Crystal & Symmetry & Case & Theory & Remark & Result \\
\hline
4% biaxially tensile-strained free-standing ML 2H-MoS2 containing one Cl_S defect & - & - & rev-vdW-DF2 & depends on the cell's size; a carrier spreads over the cell; a lower bound, as the guest's own compounds aren't counted; not checked against measurements & E^f(q = 0) at the Mo-rich limit, Cl chemical potential set by gaseous Cl2 -0.50 eV; E^f(q = 0) at the S-rich limit, Cl chemical potential set by gaseous Cl2 0.77 eV \\
zinc-blende GaP & F-43m & interstitial Ga, charge 0, spin 1/2, about Cs symmetry, nucleus: P with 5 Ga at 2.37 to 2.62 Å, 2.43 Å from the atom with the most spin, mean of 2 alike & PBEsol on HSE06 geometries & this charge is never the stable one; the state is in doubt & site spin magnetisation (Voronoi-cell integration) 0.039 electrons \\
WF6 on the hydroxylated (0001) surface of hexagonal La2O3 carrying 10.0 OH groups per nm² & - & molecularly adsorbed at 0.83 per nm² & r²SCAN+rVV10 & not checked against measurements; partly dissociated, with a bond stretched by over 18%; one of several forms of this termination; the surface is metastable, as it has a lower form; a bond of the surface opens & adsorption energy (negative if bound) -3.71 eV \\
atomic F adsorbed on fluorinated α-Al2O3(1-102), with 8.2 terminal F and 8.2 bridging F per nm² & - & coverage 0.82 per nm² & HSE06-D3//r²SCAN+rVV10 & not checked against measurements; the gap nearly closes, so it's sensitive to the cell and method; the clean slab may have lower forms; the surface is metastable, as it has a lower form; a bond of the surface opens & adsorption energy (negative if bound) -2.00 eV; E_ads (vs. ½ F2) -1.22 eV \\
Cl-terminated Si(001)-(2×1) with one subsurface Ge atom directly below the reaction site & - & reaction SiH4(g) + Cl* → H* + SiH3Cl(g) (exchange with a surface group; the two bonds swap partners) at a surface Si atom, 2.36 nm² simulation cell & ωB97M-V//r²SCAN+rVV10 & not checked against measurements; includes a rearrangement after desorption & overall reaction barrier, maximum energy rise from any state to a subsequent state, including product desorption 1.67 eV \\
α-TeO2 & - & Nb-on-Te substitution (Nb(Te)), atoms exchanged with reservoirs of the pure elements & rev-vdW-DF2 with HSE06 band edges & not checked against measurements & defect formation energy with E_F halfway between the VBM and CBM -4.71 eV; preferred defect charge q with the electron chemical potential at mid-gap 1 e \\
the reaction CH3CH2I* → CH2CH2I* + H* on Ru(0001) precovered with 5.9 CH3 per nm² & - & 1.02 nm² cell & r²SCAN+rVV10//rev-vdW-DF2 & the same calculation in rev-vdW-DF2 missed its lab check on clean surfaces' barriers; the saddle is mainly another motion than the bond's breaking; the clean surface's value is doubtful; further bonds break past the saddle; the top lies below the separated reactants or products & ΔΔE_TS (covered − clean, each vs. gas phase) 0.67 eV \\
one Mn atom on ideal, vacancy-free freestanding monolayer graphene & - & at the saddle point for penetration through the sheet & r²SCAN+rVV10 & - & atom-to-midplane distance of the sheet 0.27 Å; atoms-in-molecules (AIM) charge on Mn 1.16 e; shortest Mn–C interatomic distance 1.83 Å; energy cost of deforming the sheet 12.99 eV \\
cubic Rh & Fm-3m, No. 225 & solute Ir atoms & r2SCAN & this method missed its lab check on differences between solutes & equilibrium activation enthalpy of vacancy-assisted diffusion, with its most stable site as the zero of energy 4.10 eV \\
Si(100)-(2×1) surface with every surface dimer terminated by one H per atom & - & etch step (*Ge)2(*GeH)SiF + HF(g) → (*Ge)(*GeH)SiF2 + *GeH (HF breaking the Si-Ge back bond; Ge in place of three of the site's Si neighbours), in-plane supercell area: 1.18 nm2 & ωB97M-V//r²SCAN+rVV10 & r2SCAN+rVV10 missed its lab check on barriers & intrinsic barrier from the adsorbed state 1.68 eV; relative energy of the transition state, with the separated reactants as zero 1.32 eV; activation energy of the reverse reaction 2.05 eV \\
O vacancy binding two H atoms in amorphous In-Ga-Zn-O (In:Ga:Zn = 1:2:1) & - & - & HSE06 & a learned potential made the glass; not checked against measurements & reaction energy per H for filling the vacancy with H from H2(g), standard deviation over sites (q = 0 empty, q = 0 filled, E_F at CBM) 0.13 eV; reaction energy per H for filling the vacancy with H from H2(g), standard deviation over sites (q = +2 empty, q = 0 filled, E_F at CBM) 0.27 eV \\
pristine NiAl(110) & - & Br atom (bonded to Ti, and to Al of the surface; one of 4 alike) of intact adsorbed TiBr4, 1.08 nm⁻² coverage & PBEsol ΔSCF on r²SCAN+rVV10 geometries & its lab check passed, but had no case like this & Br 3d5/2 binding energy (referenced to the Fermi level, calibrated to one measured line) 69.03 eV \\
aqueous cleavage of the Si-O bond of Si(CH=CH2)(OH)2-OSiH3 (a cluster model of a low-k film or a silane's monolayer) by HF with H3O⁺ & - & associative reaction path, 1 M etchant as a preformed complex, 3 added explicit waters & ωB97M-V/SMD//B3LYP-D4 & this method missed its lab check & electronic energy of the reactant complex relative to the isolated reactants -42.4 kJ mol⁻¹; electronic energy of the first transition state (Si–F bond formation with hydrogen transfer) with respect to the isolated reactants -15.8 kJ mol⁻¹; ΔE_elec of the first intermediate (adduct) vs. separated reactants -21.0 kJ mol⁻¹; ΔE_elec of the H-transfer transition state TS2 vs. separated reactants -18.3 kJ mol⁻¹; ΔE_el(separated reactants → adduct IM2) -42.5 kJ mol⁻¹; ΔE_el of the Si–O bond-breaking transition state TS3 vs. separated reactants -37.1 kJ mol⁻¹ \\
α-cristobalite SiO2(101) surface with 4.9 single silanol groups per nm² & - & Ta atom (in Cl4Ta; bonded to 4 Cl, and to 2 O of the surface) of the adsorbed product of the step O-H* + TaCl5 → O-TaCl4* + HCl, 0.61 nm⁻² coverage & PBEsol ΔSCF on r²SCAN+rVV10 geometries & its lab check passed, but had no case like this; its calibration, in a metal, may not carry over; the product may have lower forms; less sure for a transition metal in a compound & BE(Ta 4f7/2) relative to E_vac of the surface prior to adsorption (single-line experimental calibration) 32.44 eV \\
WC & P-6m2 & cleavage on the (11-20) plane, WC-type structure, cut between atomic planes 1.46 Å apart, with W and C outermost on both sides & r2SCAN & r2SCAN probably overstates the clean faces' magnetism & traction at a rigid opening displacement of 0.15 Å 38.7 GPa; traction at a rigid opening displacement of 0.3 Å 60.1 GPa; traction at a rigid opening displacement of 0.45 Å 69.4 GPa; traction at a rigid opening displacement of 0.55 Å 70.8 GPa; traction at a rigid opening displacement of 0.6 Å 70.4 GPa; traction at a rigid opening displacement of 0.8 Å 64.0 GPa \\
gaseous HfH & - & name: hafnium monohydride & ωB97M-V//ωB97X-D3(BJ) & not checked against measurements; includes a large, rough spin-orbit shift; spin-contaminated & vertical ionization potential 6.85 eV; AIE 6.77 eV \\
gaseous TiHCl2⁺ & - & singlet, cation of: dichlorohydridotitanium & ωB97X-D3(BJ) & a ground state's spin is unsure & ω_1 (harmonic, 6 modes in ascending order) 131 cm-1; ω_2 (harmonic, 6 modes in ascending order) 370 cm-1; ω_3 (harmonic, 6 modes in ascending order) 513 cm-1; ω_4 (harmonic, 6 modes in ascending order) 539 cm-1; ω_5 (harmonic, 6 modes in ascending order) 628 cm-1; ω_6 (harmonic, 6 modes in ascending order) 1955 cm-1 \\
e + GeCl2(CO) → Cl + GeCl(CO)+ + 2e (dissociative ionization, gas phase) & - & - & PBE0-D3(BJ)//ωB97X-D3(BJ) & not checked against measurements & thermochemical threshold at 0 K 11.05 eV \\
HfO2 & Pca21 & Ta on Hf's site, net spin 1 μB at charge -2 and 0 μB at charge -3, in a metastable form at charge -3 & DD-r²SCAN + one-dimensional multiphonon theory with HSE06 coupling & one charge is never the lowest (negative U); such values missed their lab check badly, and real capture can be far faster & electron trapping cross-section at room temperature, direct multiphonon mechanism, trap charge -2 before capture 6.3e-18 cm² \\
first transition state in the aqueous oxidation of the Si-Sn bond of Si(OH)3-SnH3 (a cluster model of SiGeSn) by H2O2 & - & 3 further explicit waters, etchant at 1 mol/L, multistep oxidation; at this point: Si-O forms & B3LYP-D4/C-PCM & the vibrations don't confirm a saddle & Si-Sn bond distance (bond to the leaving group) 2.582 Å; abs(ν_imag) 24 cm-1; r(Si–O, forming) 2.166 Å; forming bond–leaving group bond angle 82 degrees \\
gas-phase reaction MoH2Cp2 + HOSiH2OSiH2OH → MoH(OSiH2OSiH2OH)Cp2 + H2 & - & path: proton relay through the neighboring OH; second reactant: a molecular model of a pair of neighbouring silanols; surface modeled: silica & ωB97M-V//ωB97X-D3(BJ) & not checked against measurements; the direct proton transfer may be lower & enthalpy of activation at 298 K (singlet pathway, from separated reactants) 153.5 kJ mol⁻¹ \\
cubic RuAl & Pm-3m, No. 221 & 1/2[1-11](110) slip, 2% biaxial tensile strain in the plane & LDA on r²SCAN geometries & not checked against measurements & unstable SFE with both in-plane and out-of-plane relaxation 1009 mJ/m² \\
wurtzite AlN & P6_3mc, No. 186 & Cd-on-Al substitution (Cd(Al)), charge state -1, free-carrier scattering neglected, defect concentration 1 × 10²⁰ cm⁻³ & r²SCAN + T-matrix and Boltzmann transport & this method missed its lab check on dopants that give free carriers; the defect's scattering is probably a little low & ⟨τ_ph-def⁻¹⟩ at 2 THz 3.3 ns⁻¹; ⟨τ_ph-def⁻¹⟩ at 3 THz 160 ns⁻¹; ⟨τ_ph-def⁻¹⟩ at 4 THz 250 ns⁻¹; ⟨τ_ph-def⁻¹⟩ at 6 THz 62 ns⁻¹; ⟨τ_ph-def⁻¹⟩ at 8 THz 84 ns⁻¹; ⟨τ_ph-def⁻¹⟩ at 12 THz 100 ns⁻¹ \\
hexagonal close-packed Os & - & - & TASK & not checked against measurements & resistivity–mean free path product for transport along a, constant-λ approximation 6.44 ×10⁻¹⁶ Ω m²; ρ₀λ product along c (constant mean free path approximation) 4.33 ×10⁻¹⁶ Ω m²; direction-averaged ρ₀λ product (constant mean free path approximation) 5.54 ×10⁻¹⁶ Ω m² \\
the reaction CH* → C* + H* on Si-terminated C49-TiSi2(021) (axes a < c < b) & - & - & optB88-vdW//rev-vdW-DF2 & the same calculation in rev-vdW-DF2 missed its lab check & E_TS − E_IS, with the adsorbed reactant as initial state 1.51 eV \\
the reaction Mo((CH3)3CN)2(N(CH3)2)(NH2)* → Mo((CH3)3CN)2(NH2)* + N(CH3)2* on Mo/N-terminated β-Mo2N(001) & - & - & rev-vdW-DF2 & this method puts whole depositions too far uphill; the program warned about an electronic state & ΔE_rxn (species adsorbed separately) 0.66 eV \\
gaseous SbS2 & - & name: antimony disulfide & binary-encounter-Bethe (BEB) theory on Hartree-Fock orbitals with an ωB97M-V threshold & not checked against measurements; its ionization threshold is unsure & total electron impact ionisation cross-section at 10 eV 0.182 Å²; total electron impact ionisation cross-section at 12 eV 1.16 Å²; total electron impact ionisation cross-section at 15 eV 3.30 Å²; total electron impact ionisation cross-section at 20 eV 6.27 Å²; total electron impact ionisation cross-section at 30 eV 9.64 Å²; total electron impact ionisation cross-section at 50 eV 11.6 Å² \\
In-Ga-O in the amorphous phase (In:Ga at. ratio 3:1) & - & O atom (neighbours Ga at 1.84 Å (which has 4 O), In at 2.08 Å (5 O), In at 2.13 Å (5 O); 2.16 Å from the defect) at an O vacancy (charge +2; the missing O was bonded to 4 In; nearest metals In at 2.3 Å, In at 2.3 Å, In at 2.5 Å, In at 3.0 Å and In at 3.2 Å), broadened by 1 eV, energy scale aligned to the experimental peak of ZnO & LAK with a full core hole on r²SCAN geometries & such values missed their lab check; a learned potential made the glass; includes a lasting rearrangement of the glass & O K-edge absorption onset at a cross section of 0.25 Mb 531.86 eV; O K-edge XAS intensity-weighted average energy (IWAE, 528–548 eV) 538.19 eV; O K-edge XAS peak position (1st of 2 peaks) 536.2 eV; O K-edge photoabsorption peak location (no. 2 of 2) 543.8 eV \\
H-transfer step from adsorbed CH3NH to the Ir(111) surface, CH3NH* → CH2NH* + H* & - & - & r²SCAN+rVV10//rev-vdW-DF2 & the same calculation in rev-vdW-DF2 missed its lab check & E_TS − E_IS, with the adsorbed reactant as initial state 0.50 eV \\
Y-doped monoclinic Hf0.5Zr0.5O2 (P21/c) with Y on 6.25% of cation sites and charge-compensating vacancies on 1.56% of O sites & - & in-plane cell vectors of the polar phase's (001) plane scaled by 0% biaxial strain, own orientation of lowest energy, one special quasi-random Hf15Zr15Y2O63 cell & r²SCAN+rVV10 & - & density (ρ) 7.795 g/cm3; effective polar phonon frequency 347 cm-1 \\
hexagonal LuOs2 & P6_3/mmc, No. 194 & - & r²SCAN with spin–orbit coupling & not checked against measurements & A_FS (sum of spin-up and spin-down) 23.7 Å⁻²; ⟨v_F⟩ 2.85 ×10⁵ m/s; Fermi-level DOS per atom 1.01 states/(eV atom) \\
gaseous InCl2(SMe) & - & name: dichloro(methanethiolato)indium & ωB97M-V without VV10//ωB97X-D3(BJ) & not checked against measurements & static isotropic electronic polarizability α_iso 14.7 Å3 \\